| Crystal | Space group | Functional | Remark | ΔE<sub>f</sub> [eV/atom] | measured |
|---|---|---|---|---|---|
| lithium fluoride | - | DFT (PBE) | - | -3.0 | formation enthalpy -146 kcal/mol, or -3.17 eV/atom (rock salt) |
| Al<sub>2</sub>GaInN<sub>4</sub> | I-42m, no. 121 | PET-OMAD-S+D3(BJ) (machine-learned potential) | - | -0.9 | - |
| antifluorite lithium selenide | - | PET-OMat-S (machine-learned potential) | - | -1.3 | formation enthalpy -401.8 kJ/mol |
| MoTaN<sub>2</sub> | P-6m2, no. 187 | DFT-LDA | - | -1.1 | - |
| osmium disulfide | P4<sub>2</sub>/mnm, no. 136 | DFT (PBE) | doubtful: it includes the strain energy of another functional's geometry | -0.2 | OsS2 (Pa-3): formation enthalpy -146 kJ/mol, or -0.5044 eV/atom (298 K) |
| Nb<sub>2</sub>TaC<sub>3</sub> | P-3m1, no. 164 | DFT (PBEsol) | - | -0.7 | - |
| rock-salt zirconium mononitride | - | r2SCAN meta-GGA | - | -1.9 | formation enthalpy -365.3 kJ/mol (fcc metal lattice, 298 K) |
| L21 InAu<sub>2</sub>Hf | - | MS2 | doubtful: it includes the strain energy of another functional's geometry | -0.5 | - |
| MoTiN | I4<sub>1</sub>md, no. 109 | DFT-LDA | - | -1.1 | - |
| WHfSi | P3m1, no. 156 | DFT-LDA | - | 0.0 | - |
| ordered W<sub>0.5</sub>Mo<sub>0.5</sub>Si<sub>2</sub> | Cmmm, no. 65 | PET-MAD-S 1.6 (machine-learned potential) | - | -0.4 | - |
| TiMoC | I-4m2 | PET-OMAD-S (machine-learned potential) | - | -0.4 | - |
| tetragonal hafnium dihydride | - | DFT-LDA | - | -0.8 | formation enthalpy -133 kJ/mol (298 K) |
| delta-lithium aluminum oxide | - | r²SCAN+rVV10 | doubtful: it includes the strain energy of another functional's geometry | -3.1 | LiAlO2 (phase not stated): formation enthalpy -284.5 kcal/mol |
| ZnLi<sub>2</sub>Ge | F-43m, no. 216 | PET-OMAD-S (machine-learned potential) | - | -0.3 | - |
| MoWCSi | P3m1, no. 156 | WC | - | -0.1 | - |
| WMoGe | I-4m2 | DFT (PBE) | doubtful: it includes the strain energy of another functional's geometry | 0.7 | - |
| Cu<sub>2</sub>YLaO<sub>4</sub> | P2/m, no. 10 | DFT (PBEsol) | doubtful: it relaxed to a cell whose proportions differ from the given one's by over 8% | -2.4 | - |
| GaBP<sub>2</sub> | R3m, no. 160 | DFT (PBE) | doubtful: it includes the strain energy of another functional's geometry | -0.1 | - |
| Sc<sub>2</sub>PC<sub>2</sub> | I4/mmm, no. 139 | AM05 | - | -0.5 | - |
| lutetium oxyfluoride | R-3m, no. 166 | DFT (PBE) | - | -3.7 | - |
| Al<sub>2</sub>CuPt | P-6m2, no. 187 | DFT (PBEsol) | - | -0.4 | - |
| Tl3VSe4 | I-43m | DFT-LDA | doubtful: it includes the strain energy of another functional's geometry | -0.4 | - |
| ordered Hf<sub>0.5</sub>Zr<sub>0.5</sub>N | P-6m2, no. 187 | PET-OMAD-S (machine-learned potential) | - | -1.9 | - |